Calculated properties

NbTaCN in #166 / PBEsol / formation energy -0.94 eV/atom
Zr2HfN3 in #139 / PBE / formation energy -1.76 eV/atom
Sn6CuZnO8 in #107 / MACE-MPA-0 (machine-learned potential) (remark: doubtful: it includes the strain energy of another functional's geometry) / formation energy -1.26 eV/atom
Al3Ni3Zr2Hf in #38 / PBE (remark: doubtful: it includes the strain energy of another functional's geometry) / formation energy -0.64 eV/atom
1T-TiSe2 in P-3m1 / LDA / formation energy -1.16 eV/atom
Ti3CN2 in #11 / PBEsol / formation energy -1.64 eV/atom
Al2GaInO6 in #146 / SevenNet-0 (machine-learned potential) / formation energy -2.33 eV/atom
In2Al3P2As3 in R3m / LDA / formation energy -0.36 eV/atom